Calculated properties

When a V_Ga[0] center (site 4 of 4) in Ga₈NP₇ in R3 (relative to the pure elements, supercell of 32 atoms) is calculated with PBEsol, the formation enthalpy is 3.52 eV.
When an In_Sn center in intermetallic Mg₇Sn in I4/mmm (1 of 9 replaced) is calculated with optB88-vdW, the average DOS within approximately ±0.4 eV of the Fermi level is 0.387 states/eV per atom.
When the (0001) surface of hexagonal YH₃O₃ (film thickness 3.5 Å) is calculated with PET-OMAD-S+D3(BJ) (machine-learned potential), the E_surf is 0.56 J/m2.
We ran HSE06 on CoPt2Cu in P4/mmm and found that its calculated band gap Eg is 0.00 eV.
When the (1 0 0) surface of AgBGeO₄ in I4̄ (film thickness 9.7 Å) is calculated with r2SCAN, the E_surf is 1.31 J/m2.
We ran PBEsol on Fe substituting for Ni (11-fold site) in Ni2Sn in P63/mmc (1 in 24) and found that its substitution energy is 0.94 eV.
We ran r2SCAN on intermetallic Ni₈PdAuSn₂ in P1̄ and found that its average DOS within approximately ±0.4 eV of the Fermi level is 1.268 states/eV per atom and its ΔE_mix vs. C2/m Ni₄AuSn and C2/m Ni₄PdSn is 1.627 meV atom⁻¹.
We ran r2SCAN on the (112̄0) surface of magnesium hafnium carbide (MgHf₂C) in R3m (film thickness 4.9 Å) and found that its electron work function is 3.35 eV.
We ran HSE06 on Cd substituting for Mg in Mg2LaZn3 in P6/mmm (1 in 12) and found that its substitution energy is -0.17 eV.
When Mn substituting for Co in BaCo2F6 in P-31m (1 in 6) is calculated with HSEsol, the calculated largest spacing between adjacent energy levels near the Fermi level is 4.866 eV, the calculated energy separation between the highest filled and lowest empty states is 4.866 eV, the total spin magnetic moment of the cell is 20 μ_B and the highest spin magnetic moment among all atomic sites is 4.438 μ_B.
When the (0 1 0) surface of intermetallic AgCu₃Au₄Sn₄ in C2/m (film thickness 19.6 Å) is calculated with MACE-MPA-0 (machine-learned potential), the E_surf is 0.49 J/m2.
When the (1 1 0) surface of intermetallic Ag₈In₃ in C2/m (film thickness 11.2 Å) is calculated with PBEsol, the electron work function is 4.16 eV.
When the (110) surface of CdZnS2 in I-42d (6.0 Å film) is calculated with HSE12s, the calculated band gap Eg is 3.16 eV.
When a Ru_Ir center (site 1 of 3) in iridium platinum germanide (Ir₃PtGe₄) in Pm (1 of 12 replaced) is calculated with HSE06, the substitution energy is 0.48 eV.
We ran PBEsol on the (101̄0) surface of palladium ruthenium fluoride (PdRuF₆) in R3̄ (film thickness 5.8 Å) and found that its highest spin magnetic moment among all atomic sites is 1.494 μ_B.
We ran HSE06 on a V_O[0] center (next to 2 Be) in cesium beryllium oxide (Cs₂BeO₂) in C2/m (30 atoms per supercell) and found that its calculated largest spacing between adjacent energy levels near the Fermi level is 2.340 eV and its calculated energy separation between the highest filled and lowest empty states is 1.600 eV.
When a V_Nb[0] center (site 2 of 2) in intermetallic Ta₁₀Nb₃ in P1̄ (26-atom cell, Ta-rich growth conditions) is calculated with r2SCAN, the formation enthalpy is 3.16 eV.
When silver gold cadmium oxide (Ag₃AuCd₂O₈) in P1̄ is calculated with r2SCAN, the cell volume per atom is 12.5 Å3/atom.
When BiFeAl2O6 in R3 is calculated with optB88-vdW (remark: not the ground state), the calculated largest spacing between adjacent energy levels near the Fermi level is 0.758 eV and the calculated energy separation between the highest filled and lowest empty states is 0.758 eV.
When Mg₃Cd₃S₄Te₂ in Pm is calculated with DD-PBE0, the calculated largest spacing between adjacent energy levels near the Fermi level is 2.161 eV and the calculated energy separation between the highest filled and lowest empty states is 2.161 eV.
We ran PBEsol on the (1 0 0) surface of La₂NBi in P4/nmm (film thickness 4.8 Å) and found that its conduction band minimum below the vacuum level is 2.42 eV.
We ran r2SCAN+SOC on the (1 0 0) surface of intermetallic InSnBi in I4mm (film thickness 3.6 Å) and found that its electron work function is 3.98 eV.
We ran BLYP on a V_P[0] center (site 1 of 2) in ordered LaP₀.₈Sb₀.₂ in C2/m (30 atoms per supercell) and found that its average DOS within approximately ±0.4 eV of the Fermi level is 0.319 states/eV per atom.
When a V_Au[0] center (site 1 of 4) in intermetallic Mg₂MnAu₉ in P4/mmm (24 atoms per supercell) is calculated with r2SCAN (remark: doubtful), the average DOS within approximately ±0.4 eV of the Fermi level is 0.285 states/eV per atom.